| crystal | space group | system | theory | largest long-lived d-shell local moment in the paramagnetic state [μ_B] | largest instantaneous d-shell moment m_inst [μ_B] |
|---|---|---|---|---|---|
| ZrCo4Pd | F-43m | - | PBEsol+DMFT | 0.714 | 1.575 |
| Mn2CoGe | F-43m | Ga substituting for Co, 1 in 8 | PBEsol+DMFT | 3.155 | 3.393 |